{"compound": "Fe₂InO₄", "space_group": "C2/m, No. 12", "method": "r²SCAN+U", "O 2p PDOS per atom integrated over occupied states": 5.1, "mean energy of the filled oxygen 2p states measured from the Fermi level [eV]": -5.16}
{"compound": "C₁₀H₆Cl₂O₂", "space_group": "P2₁2₁2₁, No. 19", "method": "r²SCAN+rVV10", "C 2p PDOS per atom integrated over occupied states": 2.7, "centroid of the occupied C 2p PDOS (E_VBM = 0) [eV]": -5.38, "H 1s PDOS per atom integrated over occupied states": 0.6, "centroid of the occupied H 1s PDOS (E_VBM = 0) [eV]": -6.61, "O 2p PDOS per atom integrated over occupied states": 4.6, "centroid of the occupied O 2p PDOS (E_VBM = 0) [eV]": -5.83}
{"compound": "Cs₄KTl₃Br₈", "space_group": "R3̄m, No. 166", "method": "r²SCAN+rVV10", "Tl 6p PDOS per atom integrated over occupied states": 0.8, "Br 4p PDOS per atom integrated over occupied states": 5.6, "centroid of the occupied Br 4p PDOS (E_VBM = 0) [eV]": -1.21}
{"compound": "CeAu₄Si₂", "space_group": "Cmmm, No. 65", "method": "r²SCAN", "Ce 5d PDOS per atom integrated over occupied states": 2.3, "mean energy of the filled cerium 5d states measured from the Fermi level [eV]": -3.17, "Ce 4f PDOS per atom integrated over occupied states": 1.2, "mean energy of the filled cerium 4f states measured from the Fermi level [eV]": -0.44, "Au 5d PDOS per atom integrated over occupied states": 9.6, "mean energy of the filled gold 5d states measured from the Fermi level [eV]": -5.11}
{"compound": "Hf₂GeAs", "space_group": "P4/mmm, No. 123", "method": "r²SCAN", "As 4s PDOS per atom integrated over occupied states": 1.5, "mean energy of the filled arsenic 4s states measured from the Fermi level [eV]": -12.31, "As 4p PDOS per atom integrated over occupied states": 3.8, "mean energy of the filled arsenic 4p states measured from the Fermi level [eV]": -4.29}
{"compound": "W₃Se₂S₄", "space_group": "P6̄m2, No. 187", "method": "r²SCAN+rVV10", "W 5d PDOS per atom integrated over occupied states": 4.9, "centroid of the occupied W 5d PDOS (E_VBM = 0) [eV]": -3.65, "Se 4p PDOS per atom integrated over occupied states": 4.2, "centroid of the occupied Se 4p PDOS (E_VBM = 0) [eV]": -3.54, "S 3p PDOS per atom integrated over occupied states": 4.3, "centroid of the occupied S 3p PDOS (E_VBM = 0) [eV]": -4.25}
{"compound": "BaMn₂PN", "space_group": "Cmcm, No. 63", "method": "r²SCAN", "Ba 5p PDOS per atom integrated over occupied states": 6.0, "centroid of the occupied Ba 5p PDOS (E_VBM = 0) [eV]": -14.03, "Mn 3d PDOS per atom integrated over occupied states": 5.5, "centroid of the occupied Mn 3d PDOS (E_VBM = 0) [eV]": -2.80, "P 3p PDOS per atom integrated over occupied states": 4.5, "centroid of the occupied P 3p PDOS (E_VBM = 0) [eV]": -3.13}
{"compound": "ScCr₆Ge₆", "space_group": "Amm2, No. 38", "method": "r²SCAN", "Ge 4p PDOS per atom integrated over occupied states": 2.9, "mean energy of the filled germanium 4p states measured from the Fermi level [eV]": -3.56}
{"compound": "LaMnC", "space_group": "P1̄, No. 2", "method": "r²SCAN", "C 2p PDOS per atom integrated over occupied states": 3.3, "mean energy of the filled carbon 2p states measured from the Fermi level [eV]": -3.51}
{"compound": "La₂NI₂Br", "space_group": "C2/m, No. 12", "method": "r²SCAN+rVV10", "I 5p PDOS per atom integrated over occupied states": 5.2, "centroid of the occupied I 5p PDOS (E_VBM = 0) [eV]": -1.55, "Br 4p PDOS per atom integrated over occupied states": 5.3, "centroid of the occupied Br 4p PDOS (E_VBM = 0) [eV]": -2.86}
{"compound": "Ti₅Ga₂Sb₂", "space_group": "Cmce, No. 64", "method": "r²SCAN", "Ti 3d PDOS per atom integrated over occupied states": 2.9, "mean energy of the filled titanium 3d states measured from the Fermi level [eV]": -1.49, "Ga 4s PDOS per atom integrated over occupied states": 1.2, "mean energy of the filled gallium 4s states measured from the Fermi level [eV]": -6.83, "Ga 4p PDOS per atom integrated over occupied states": 2.6, "mean energy of the filled gallium 4p states measured from the Fermi level [eV]": -2.50}
{"compound": "Cu₈Sn", "space_group": "I4/mmm, No. 139", "method": "r²SCAN", "Cu 3d PDOS per atom integrated over occupied states": 9.8, "mean energy of the filled copper 3d states measured from the Fermi level [eV]": -3.16, "Sn 5s PDOS per atom integrated over occupied states": 1.5, "mean energy of the filled tin 5s states measured from the Fermi level [eV]": -8.20, "Sn 5p PDOS per atom integrated over occupied states": 3.4, "mean energy of the filled tin 5p states measured from the Fermi level [eV]": -4.36}
{"compound": "Ni4CuZn3", "space_group": "R-3m", "method": "r²SCAN", "Ni 3d PDOS per atom integrated over occupied states": 9.1, "mean energy of the filled nickel 3d states measured from the Fermi level [eV]": -1.82, "Cu 3d PDOS per atom integrated over occupied states": 9.8, "mean energy of the filled copper 3d states measured from the Fermi level [eV]": -2.99, "Zn 3d PDOS per atom integrated over occupied states": 10, "mean energy of the filled zinc 3d states measured from the Fermi level [eV]": -7.45}
{"compound": "Ti₂RuPt", "space_group": "P4/mmm, No. 123", "method": "r²SCAN", "Ti 3d PDOS per atom integrated over occupied states": 2.8, "mean energy of the filled titanium 3d states measured from the Fermi level [eV]": -2.85, "Ru 4d PDOS per atom integrated over occupied states": 7.4, "mean energy of the filled ruthenium 4d states measured from the Fermi level [eV]": -3.29, "Pt 5d PDOS per atom integrated over occupied states": 8.9, "mean energy of the filled platinum 5d states measured from the Fermi level [eV]": -4.52}
{"compound": "Y₂MoTe₃O₁₂", "space_group": "Pnma, No. 62", "method": "r²SCAN+rVV10", "Y 4d PDOS per atom integrated over occupied states": 1.1, "centroid of the occupied Y 4d PDOS (E_VBM = 0) [eV]": -3.26, "Mo 4d PDOS per atom integrated over occupied states": 3.4, "centroid of the occupied Mo 4d PDOS (E_VBM = 0) [eV]": -4.48, "Te 5s PDOS per atom integrated over occupied states": 1.4, "centroid of the occupied Te 5s PDOS (E_VBM = 0) [eV]": -7.79}
{"compound": "Y3Rh2Ga3", "space_group": "Cmcm", "method": "r²SCAN", "Ga 4p PDOS per atom integrated over occupied states": 2.3, "mean energy of the filled gallium 4p states measured from the Fermi level [eV]": -2.27}